According to r2SCAN+U, K3Ru2Cl9 [R3] has a net magnetic moment μ of 0.0 μB/atom.

At the HSEsol level, rhombohedral AlSi4C4N [R3m, no. 160] shows a calculated smallest direct gap of 4.02 eV and a decomposition energy ΔEd (compound minus competing phases) of 27 meV atom⁻¹.

According to DFT-r2SCAN, rhombohedral Ca2Au9Zn8 [R-3m, no. 166] has a net magnetic moment μ of 0.0 μB/atom.

According to DFT-PBE, Na2NiMnF6 [P21/c] has a calculated band gap Eg of 1.1 eV.

At the DFT-r2SCAN level, tetragonal SrLu2BeO5 [I4/mcm, no. 140] (spin-paired calculation) shows a cell volume per atom of 11 Å³/atom.

At the r2SCAN+rVV10 level, monoclinic Cu3Mo2Cl9 [Cm, no. 8] shows a net magnetic moment μ of 0.0 μB/atom.

At the r2SCAN+U level, triclinic Na3MnF6 [P-1, no. 2] shows a ΔHf of -3.0 eV/atom.

At the HSE06 under pressure (with r2SCAN's cells and pressures) level, tetragonal TlAuF4 [P4/mbm, no. 127] shows a HSE06 band gap volume deformation potential of 5.82 eV and a HSE06 volume deformation potential of the minimum direct band gap of 6.28 eV.

According to DFT-HSE06, monoclinic NaLaAs2 [P2_1/m, no. 11] has a ΔHf of -1.0 eV/atom.

At the r2SCAN+U level, monoclinic SrGdCrO4 [C2/m, no. 12] shows a cell volume per atom of 13 Å³/atom.

At the DFT-r2SCAN level, trigonal BaNi(CO3)2 [P-31c, no. 163] shows a bulk elastic modulus of 89 GPa.

According to DFT-r2SCAN, tetragonal YFe2B2 [I4/mmm, no. 139] (spin-paired calculation) has a shear modulus of elasticity of 70 GPa and a Young modulus of 178 GPa.

According to r2SCANh, Y3TaO7 [C2221] has a ΔHf of -3.7 eV/atom.

According to DFT-r2SCAN, hexagonal V2W2GeC3 [P-6m2, no. 187] (spin-paired calculation) has a cell volume per atom of 11 Å³/atom.

According to DFT-HSE06, triclinic Re3Te4Cl [P-1, no. 2] has a calculated band gap Eg of 0.9 eV.

At the DFT-PBE level, orthorhombic V2MnBC2 [Cmcm, no. 63] shows a net magnetic moment μ of 0.0 μB/atom.